Simulation summary

Holes in CaGeF6 [Fm-3m] was studied in HSE06 + spin-orbit coupling (remark: The holes are so heavy that they may hop rather than move in bands, which the calculation assumes), where its absolute Seebeck coefficient S(T = 600 K) at doping level N = 1e+18 cm⁻³ equals 885 μV/K, its absolute Seebeck coefficient S(T = 600 K) at doping level N = 1e+19 cm⁻³ equals 686 μV/K, its absolute Seebeck coefficient S(T = 600 K) at doping level N = 1e+20 cm⁻³ equals 488 μV/K and its absolute Seebeck coefficient S(T = 600 K) at doping level N = 1e+21 cm⁻³ equals 289 μV/K.

Electrons in La2SiO5 [C2/c] was studied in HSE06 + spin-orbit coupling, where its absolute Seebeck coefficient S(T = 600 K) at doping level N = 1e+18 cm⁻³ equals -545 μV/K, its absolute Seebeck coefficient S(T = 600 K) at doping level N = 1e+19 cm⁻³ equals -349 μV/K, its absolute Seebeck coefficient S(T = 600 K) at doping level N = 1e+20 cm⁻³ equals -174 μV/K and its absolute Seebeck coefficient S(T = 600 K) at doping level N = 1e+21 cm⁻³ equals -70 μV/K.

Electrons in TiFeCoAl [F-43m] was studied in HSE06 + spin-orbit coupling, where its absolute Seebeck coefficient S(T = 600 K) at doping level N = 1e+18 cm⁻³ equals -794 μV/K, its absolute Seebeck coefficient S(T = 600 K) at doping level N = 1e+19 cm⁻³ equals -595 μV/K, its absolute Seebeck coefficient S(T = 600 K) at doping level N = 1e+20 cm⁻³ equals -398 μV/K and its absolute Seebeck coefficient S(T = 600 K) at doping level N = 1e+21 cm⁻³ equals -206 μV/K.

Within HSE06 + spin-orbit coupling, electrons in NaLiS [P4/nmm] is found to have an absolute Seebeck coefficient S(T = 600 K) at doping level N = 1e+18 cm⁻³ of -439 μV/K, an absolute Seebeck coefficient S(T = 600 K) at doping level N = 1e+19 cm⁻³ of -246 μV/K and an absolute Seebeck coefficient S(T = 600 K) at doping level N = 1e+20 cm⁻³ of -89 μV/K.

Within r2SCAN + spin-orbit coupling, electrons in Pd2OF2 [I41/amd] (remark: The undoped crystal's own electrons and holes change the coefficient by 10 μV/K or more up to 10¹⁸ per cm³ at 900 K, and the second set's often at heavier doping and lower temperature too. Those values hang on the gap, and on giving electrons and holes the same relaxation time. r2SCAN usually makes a gap too narrow. HSE06 gives these bands a gap of 2.87 eV) is found to have an absolute Seebeck coefficient S(T = 600 K) at doping level N = 1e+18 cm⁻³ of -768 μV/K, an absolute Seebeck coefficient S(T = 600 K) at doping level N = 1e+19 cm⁻³ of -570 μV/K, an absolute Seebeck coefficient S(T = 600 K) at doping level N = 1e+20 cm⁻³ of -371 μV/K and an absolute Seebeck coefficient S(T = 600 K) at doping level N = 1e+21 cm⁻³ of -170 μV/K.

Within HSE06 + spin-orbit coupling, holes in stannite Ag2CdSnS4 is found to have an absolute Seebeck coefficient S(T = 600 K) at doping level N = 1e+18 cm⁻³ of 663 μV/K, an absolute Seebeck coefficient S(T = 600 K) at doping level N = 1e+19 cm⁻³ of 465 μV/K, an absolute Seebeck coefficient S(T = 600 K) at doping level N = 1e+20 cm⁻³ of 274 μV/K and an absolute Seebeck coefficient S(T = 600 K) at doping level N = 1e+21 cm⁻³ of 125 μV/K.

Within r2SCAN + spin-orbit coupling, electrons in cubic Na3Bi (remark: The undoped crystal's own electrons and holes change the coefficient by 10 μV/K or more up to 10¹⁸ per cm³ at 300 K, up to 10¹⁸ at 600 K and up to 10¹⁹ at 900 K, and the second set's often at heavier doping and lower temperature too. Those values hang on the gap, and on giving electrons and holes the same relaxation time. r2SCAN can close a real gap. HSE06 gives these bands no gap) is found to have an absolute Seebeck coefficient S(T = 600 K) at doping level N = 1e+18 cm⁻³ of -73 μV/K and an absolute Seebeck coefficient S(T = 600 K) at doping level N = 1e+19 cm⁻³ of -89 μV/K.

Electrons in low-temperature monoclinic BaBiO3 [P21/c] was studied in r2SCAN + spin-orbit coupling (remark: The undoped crystal's own electrons and holes change the coefficient by 10 μV/K or more up to 10¹⁸ per cm³ at 300 K, up to 10¹⁹ at 600 K and up to 10²⁰ at 900 K, and the second set's often at heavier doping and lower temperature too. Those values hang on the gap, and on giving electrons and holes the same relaxation time. r2SCAN usually makes a gap too narrow. HSE06 gives these bands a gap of 0.60 eV), where its absolute Seebeck coefficient S(T = 600 K) at doping level N = 1e+18 cm⁻³ equals -76 μV/K, its absolute Seebeck coefficient S(T = 600 K) at doping level N = 1e+19 cm⁻³ equals -172 μV/K and its absolute Seebeck coefficient S(T = 600 K) at doping level N = 1e+20 cm⁻³ equals -140 μV/K.

Within r2SCAN + spin-orbit coupling, electrons in FeAsS [P21/c] (remark: The undoped crystal's own electrons and holes change the coefficient by 10 μV/K or more up to 10¹⁸ per cm³ at 600 K and up to 10¹⁹ at 900 K, and the second set's often at heavier doping and lower temperature too. Those values hang on the gap, and on giving electrons and holes the same relaxation time. r2SCAN usually makes a gap too narrow) is found to have an absolute Seebeck coefficient S(T = 600 K) at doping level N = 1e+18 cm⁻³ of -621 μV/K, an absolute Seebeck coefficient S(T = 600 K) at doping level N = 1e+19 cm⁻³ of -555 μV/K, an absolute Seebeck coefficient S(T = 600 K) at doping level N = 1e+20 cm⁻³ of -361 μV/K and an absolute Seebeck coefficient S(T = 600 K) at doping level N = 1e+21 cm⁻³ of -189 μV/K.

Within DFT-HSE06, holes in orthorhombic Y2W3O12 (remark: The holes are so heavy that they may hop rather than move in bands, which the calculation assumes) is found to have an absolute Seebeck coefficient S(T = 600 K) at doping level N = 1e+18 cm⁻³ of 813 μV/K, an absolute Seebeck coefficient S(T = 600 K) at doping level N = 1e+19 cm⁻³ of 615 μV/K, an absolute Seebeck coefficient S(T = 600 K) at doping level N = 1e+20 cm⁻³ of 416 μV/K and an absolute Seebeck coefficient S(T = 600 K) at doping level N = 1e+21 cm⁻³ of 221 μV/K.

Within r2SCAN + spin-orbit coupling, electrons in SrNH [Pnma] is found to have an absolute Seebeck coefficient S(T = 600 K) at doping level N = 1e+18 cm⁻³ of -617 μV/K, an absolute Seebeck coefficient S(T = 600 K) at doping level N = 1e+19 cm⁻³ of -420 μV/K, an absolute Seebeck coefficient S(T = 600 K) at doping level N = 1e+20 cm⁻³ of -230 μV/K and an absolute Seebeck coefficient S(T = 600 K) at doping level N = 1e+21 cm⁻³ of -81 μV/K.

Electrons in Ca2ZnN2 [I4/mmm] was studied in HSE06 + spin-orbit coupling, where its absolute Seebeck coefficient S(T = 600 K) at doping level N = 1e+18 cm⁻³ equals -722 μV/K, its absolute Seebeck coefficient S(T = 600 K) at doping level N = 1e+19 cm⁻³ equals -523 μV/K, its absolute Seebeck coefficient S(T = 600 K) at doping level N = 1e+20 cm⁻³ equals -325 μV/K and its absolute Seebeck coefficient S(T = 600 K) at doping level N = 1e+21 cm⁻³ equals -131 μV/K.

Within HSE06 + spin-orbit coupling, electrons in Lu2Hf2O7 [C2/m] is found to have an absolute Seebeck coefficient S(T = 600 K) at doping level N = 1e+18 cm⁻³ of -484 μV/K, an absolute Seebeck coefficient S(T = 600 K) at doping level N = 1e+19 cm⁻³ of -288 μV/K and an absolute Seebeck coefficient S(T = 600 K) at doping level N = 1e+20 cm⁻³ of -117 μV/K.

Within HSE06 + spin-orbit coupling, electrons in antifluorite Rb2Te [Fm-3m] is found to have an absolute Seebeck coefficient S(T = 600 K) at doping level N = 1e+18 cm⁻³ of -434 μV/K, an absolute Seebeck coefficient S(T = 600 K) at doping level N = 1e+19 cm⁻³ of -241 μV/K and an absolute Seebeck coefficient S(T = 600 K) at doping level N = 1e+20 cm⁻³ of -85 μV/K.

Electrons in Ba3Ir2H12 [P-3m1] was studied in HSE06 + spin-orbit coupling, where its absolute Seebeck coefficient S(T = 600 K) at doping level N = 1e+18 cm⁻³ equals -715 μV/K, its absolute Seebeck coefficient S(T = 600 K) at doping level N = 1e+19 cm⁻³ equals -517 μV/K, its absolute Seebeck coefficient S(T = 600 K) at doping level N = 1e+20 cm⁻³ equals -321 μV/K and its absolute Seebeck coefficient S(T = 600 K) at doping level N = 1e+21 cm⁻³ equals -132 μV/K.

Holes in Sr2Ti6O11N2 [Cm] was studied in HSE06 + spin-orbit coupling (remark: The holes are so heavy that they may hop rather than move in bands, which the calculation assumes), where its absolute Seebeck coefficient S(T = 600 K) at doping level N = 1e+18 cm⁻³ equals 748 μV/K, its absolute Seebeck coefficient S(T = 600 K) at doping level N = 1e+19 cm⁻³ equals 549 μV/K, its absolute Seebeck coefficient S(T = 600 K) at doping level N = 1e+20 cm⁻³ equals 351 μV/K and its absolute Seebeck coefficient S(T = 600 K) at doping level N = 1e+21 cm⁻³ equals 149 μV/K.

Electrons in Sr2VN3 [C2/c] was studied in r2SCAN + spin-orbit coupling, where its absolute Seebeck coefficient S(T = 600 K) at doping level N = 1e+18 cm⁻³ equals -620 μV/K, its absolute Seebeck coefficient S(T = 600 K) at doping level N = 1e+19 cm⁻³ equals -422 μV/K, its absolute Seebeck coefficient S(T = 600 K) at doping level N = 1e+20 cm⁻³ equals -232 μV/K and its absolute Seebeck coefficient S(T = 600 K) at doping level N = 1e+21 cm⁻³ equals -80 μV/K.

Electrons in C18H26K2N2O4S4 [P-1] was studied in HSE06 + spin-orbit coupling, where its absolute Seebeck coefficient S(T = 600 K) at doping level N = 1e+18 cm⁻³ equals -726 μV/K, its absolute Seebeck coefficient S(T = 600 K) at doping level N = 1e+19 cm⁻³ equals -528 μV/K, its absolute Seebeck coefficient S(T = 600 K) at doping level N = 1e+20 cm⁻³ equals -328 μV/K and its absolute Seebeck coefficient S(T = 600 K) at doping level N = 1e+21 cm⁻³ equals -124 μV/K.

Within HSE06 + spin-orbit coupling, electrons in Ba5Au2O8 [I4/mmm] is found to have an absolute Seebeck coefficient S(T = 600 K) at doping level N = 1e+18 cm⁻³ of -517 μV/K, an absolute Seebeck coefficient S(T = 600 K) at doping level N = 1e+19 cm⁻³ of -321 μV/K, an absolute Seebeck coefficient S(T = 600 K) at doping level N = 1e+20 cm⁻³ of -145 μV/K and an absolute Seebeck coefficient S(T = 600 K) at doping level N = 1e+21 cm⁻³ of -34 μV/K.

Within HSE06 + spin-orbit coupling, electrons in Bi2TeO6 [P21/c] is found to have an absolute Seebeck coefficient S(T = 600 K) at doping level N = 1e+18 cm⁻³ of -755 μV/K, an absolute Seebeck coefficient S(T = 600 K) at doping level N = 1e+19 cm⁻³ of -557 μV/K, an absolute Seebeck coefficient S(T = 600 K) at doping level N = 1e+20 cm⁻³ of -358 μV/K and an absolute Seebeck coefficient S(T = 600 K) at doping level N = 1e+21 cm⁻³ of -161 μV/K.

Within HSE06 + spin-orbit coupling, holes in ZnIn2Te2S2 [P1] is found to have an absolute Seebeck coefficient S(T = 600 K) at doping level N = 1e+18 cm⁻³ of 558 μV/K, an absolute Seebeck coefficient S(T = 600 K) at doping level N = 1e+19 cm⁻³ of 362 μV/K, an absolute Seebeck coefficient S(T = 600 K) at doping level N = 1e+20 cm⁻³ of 183 μV/K and an absolute Seebeck coefficient S(T = 600 K) at doping level N = 1e+21 cm⁻³ of 68 μV/K.

Holes in CaSnTeO6 [P-31c] was studied in HSE06 + spin-orbit coupling (remark: The holes are so heavy that they may hop rather than move in bands, which the calculation assumes), where its absolute Seebeck coefficient S(T = 600 K) at doping level N = 1e+18 cm⁻³ equals 828 μV/K, its absolute Seebeck coefficient S(T = 600 K) at doping level N = 1e+19 cm⁻³ equals 630 μV/K, its absolute Seebeck coefficient S(T = 600 K) at doping level N = 1e+20 cm⁻³ equals 432 μV/K and its absolute Seebeck coefficient S(T = 600 K) at doping level N = 1e+21 cm⁻³ equals 238 μV/K.

Within r2SCAN + spin-orbit coupling, holes in Y3ScS6 [P21/m] is found to have an absolute Seebeck coefficient S(T = 600 K) at doping level N = 1e+18 cm⁻³ of 572 μV/K, an absolute Seebeck coefficient S(T = 600 K) at doping level N = 1e+19 cm⁻³ of 375 μV/K, an absolute Seebeck coefficient S(T = 600 K) at doping level N = 1e+20 cm⁻³ of 182 μV/K and an absolute Seebeck coefficient S(T = 600 K) at doping level N = 1e+21 cm⁻³ of 28 μV/K.

Within HSE06 + spin-orbit coupling, electrons in In2AlP3 [I-4m2] is found to have an absolute Seebeck coefficient S(T = 600 K) at doping level N = 1e+18 cm⁻³ of -427 μV/K, an absolute Seebeck coefficient S(T = 600 K) at doping level N = 1e+19 cm⁻³ of -260 μV/K, an absolute Seebeck coefficient S(T = 600 K) at doping level N = 1e+20 cm⁻³ of -160 μV/K and an absolute Seebeck coefficient S(T = 600 K) at doping level N = 1e+21 cm⁻³ of -79 μV/K.